DFT results

| Compound | Theory | Remark | Result |
|---|---|---|---|
| hexagonal TaSi$_{2}$ (0001)/cubic CaS (100) | r2SCAN+rVV10 | this method failed a lab check: work of separation | work of separation 1.17 J/m² |
| orthorhombic CaSnO$_{3}$ (001)/tetragonal AlInP$_{2}$ (100) [zincblende (110)] | r2SCAN+rVV10 | - | work of separation 2.10 J/m²; shortest distance across 1.84 Å; interface dipole -1.11 eV |